Computed values

At the HSE06@PBE level, a two-dimensional crystal of BiSbTe$_{3}$ shows an ionization energy of 5.42 eV.
According to PBE+D3(BJ), a two-dimensional crystal of GeAsSe (space group Pnna) (1 ML) has an ionization energy of 5.65 eV.
According to PBE, a two-dimensional crystal of ordered HfSe$_{0.5}$S$_{1.5}$ has an ionization energy of 6.03 eV.
At the PBE level, a (001) slab of alpha-cristobalite GeO$_{2}$ (slab thickness = 5.5 Å) shows an ionization energy of 8.14 eV.
At the PBEsol level, a (110) slab of Na-Bi compound Na$_{3}$Bi (space group Fm$\bar{3}$m) (slab thickness = 5.4 Å) shows an ionization energy of 2.98 eV.
According to PBE, a (11$\bar{2}$0) slab of Al$_{2}$CO (space group P$\bar{6}$m2) (slab thickness = 5.2 Å) has an ionization energy of 4.76 eV.
At the PBE level, a (110) slab of zinc-blende SnC (space group F$\bar{4}$3m) (H-terminated 8.9 Å slab) shows an ionization energy of 4.46 eV.
According to HSE06, a (010) slab of ZnCd$_{3}$S$_{2}$Se$_{2}$ (space group Cm) (slab thickness = 10.3 Å) has an ionization energy of 6.52 eV.